Q: What does SCAN give for HgZnMn6CN in P4mm (superlattice period 1 + 1)?
A: The magnetic moment per atom is 1.98 μB per atom.

Task: estimate the r2SCAN+rVV10 result for a 2D slab of CoO2 (parallel-stacked bilayer, O on top of Co).
Answer: magnetic moment per atom 0.33 μB per atom

Task: estimate the GGA-PBE result for TiCrN2 in P4/nmm (4 + 4 superlattice) (remark: not the ground state).
Answer: magnetic moment per atom 0.59 μB per atom

Q: What does HSE03 give for a 2D slab of Bi2MnTe4?
A: The magnetic moment per atom is 0.71 μB per atom.